Formula	System	Functional	Remark	Mean bond length of O bound to 3 cations (at the surface) [Å]	Mean Bader charge of O bound to 3 cations (at the surface) [e]	Mean bond length of O bound to 4 cations (at the surface) [Å]	Mean Bader charge of O bound to 4 cations (at the surface) [e]
free-standing ZrO$_2$ slab (parent phase: non-polar orthorhombic Pbcn, orientation: (100), cation layers: 6)	(a, b, c) = (5.0, 5.6, 5.2) Å for indexing, 2:1 F-for-O exchange on both faces, 1 O replaced per face per 29 Å² cell	r2SCAN+rVV10	not checked against measurements; the Pbcn crystal isn't quite a minimum	2.12	-1.33	2.30	-1.39